- Cu2MnGeSe4 (#121), Li_{i}^{0} center, 32-atom cell: optPBE-vdW electronic DOS in a window of about ±0.4 eV centered on the Fermi energy 0.187 states/eV per atom, spin polarization around the Fermi energy -31.43 %, total magnetic moment per cell 18.99 Bohr magnetons, max. atomic spin moment m_s 4.092 Bohr magnetons
- Ca2LaRuO6 (#7), N_{O} center (site 4 of 6), 1 in 24: HSE (remark: not the ground state) calculated largest spacing between adjacent energy levels near the Fermi level 1.869 eV, calculated energy gap between occupied and unoccupied states 1.869 eV, total magnetic moment per cell 9 Bohr magnetons, max. atomic spin moment m_s 1.880 Bohr magnetons